Computed values

Q: What does PBEsol+DMFT give for the (001) face of Co1 Fe6 (space group I4/mmm) (9.8 Å film)?
A: The largest lasting moment of a d shell in the paramagnet is 2.616 μB and the largest instantaneous moment of a d shell is 2.818 μB.

Task: estimate the PBEsol+DMFT result for Co2NiCu (space group I-4m2).
Answer: largest lasting moment of a d shell in the paramagnet 1.137 μB, largest instantaneous moment of a d shell 1.687 μB and mass enhancement of the quasiparticles 2.901